Computed values

When trigonal zirconium molybdenum rhenium sulfide (ZrMo₂ReS₈) (P3m1) (+2.4% biaxial strain in the (0001) plane) is calculated with PBE+D3(BJ), the elastic strain energy is 14.52 meV atom⁻¹ and the direction-averaged in-plane stress σip (positive for tension) is 5.451 GPa.